CoAg in P-6m2, no. 187, (11-20) face, 4.1 Å thick film
functional: MACE-MPA-0 (machine-learned potential)
γ_surf: 1.1 J/m²

Li3In in I4/mmm, (100) surface, 8.4 Å film
functional: DFT-r2SCAN
remark: doubtful: it includes the strain energy of another functional's geometry
γ_surf: 0.6 J/m²

NbVO5 in Cm, (010) surface, 9.3 Å film
functional: DFT-PBEsol
γ_surf: 0.7 J/m²

Sr2SnBiP2 in P4mm, (110) surface, 6.3 Å film
functional: DFT-PBE
γ_surf: 0.3 J/m²

NaNbSe2 in P6_3/mmc, no. 194, (11-20) face, 8.8 Å thick film
functional: PET-OMAD-S+D3(BJ) (machine-learned potential)
γ_surf: 1.5 J/m²

HfMoSi in Pnma, (010) surface, 5.2 Å film
functional: DFT-PBE
remark: doubtful: it includes the strain energy of another functional's geometry
γ_surf: 2.6 J/m²

Cu2AsBr in P3m1, no. 156, (11-20) face, 7.1 Å thick film
functional: DFT-PBEsol
γ_surf: 0.0 J/m²

InGaO3 in R-3, no. 148, (0001) face, 18.8 Å thick film
functional: DFT-PBE
remark: doubtful: it includes the strain energy of another functional's geometry
γ_surf: 1.1 J/m²

In3As2Sb in P3m1, no. 156, (11-20) face, 6.6 Å thick film
functional: DFT (LDA)
remark: doubtful: it includes the strain energy of another functional's geometry
γ_surf: 0.6 J/m²

fluorite-type nickel disilicide, (111) face, 15.6 Å thick film
functional: DFT-r2SCAN
γ_surf: 1.1 J/m²

SiO2 in Pna21, (100) surface, 5.1 Å film
functional: DFT-r2SCAN
remark: doubtful: it includes the strain energy of another functional's geometry
γ_surf: 0.8 J/m²
experiment: SiO2 (amorphous): mean surface energy = 0.259 J/m² (296 K, surface in air, HF solution calorimetry)

InTe in Fm-3m, (001) surface, 12.6 Å film
functional: PET-OMAD-S (machine-learned potential)
γ_surf: 0.2 J/m²

Cu2Al3 in P-3m1, no. 164, (10-10) face, 3.6 Å thick film
functional: MACE-MPA-0 (machine-learned potential)
γ_surf: 1.3 J/m²

ordered NbAs0.5P0.5 in Imm2, no. 44, (010) face, 3.4 Å thick film
functional: DFT-PBEsol
remark: doubtful: it includes the strain energy of another functional's geometry
γ_surf: 2.1 J/m²

MgCd2SeTe2 in Cm, no. 8, (010) face, 4.5 Å thick film
functional: DFT-r2SCAN
γ_surf: 0.3 J/m²

TiVGeSi3 in C2, no. 5, (100) face, 8.2 Å thick film
functional: PET-MAD-S 1.6 (machine-learned potential)
γ_surf: 1.9 J/m²